Simulation summary

Q: What does DFT (r2SCAN) give for hexagonal NiLaSb [P63/mmc, #194] (+1.2% biaxial strain in the (10-10) plane)?
A: The mean density of states in a window of roughly ±0.2 eV centred on E_F is 0.453 states/eV per atom, the elastic strain energy is 2.041 meV atom⁻¹ and the average in-plane normal stress (+ tensile, − compressive) is 1.189 GPa.

Q: What does r²SCAN+SOC give for orthorhombic In5Sc3 [Cmmm, #65]?
A: The mean density of states in a window of roughly ±0.2 eV centred on E_F is 0.511 states/eV per atom.

Q: What does PBEsol+DMFT give for monoclinic CuIn4O7 [C2/m, #12] (at 4 GPa)?
A: The maximum dynamically screened moment of a d shell in the paramagnetic state is 0.260 μB, the maximum equal-time d-shell moment is 0.828 μB and the m*/m_band is 2.064.

Q: What does DFT (PBEsol) give for hexagonal Sc4ZnC2Pb [P-6m2, #187]?
A: The B_0 is 86 GPa.